Calculated properties

LDA run on Cu-Zn-Al compound CuZn₂Al in Pmm2, #25 finished: density of states within about 0.2 eV of the Fermi energy = 0.227 states/eV per atom, avg. Fermi velocity v_F = 8.793 10⁵ m/s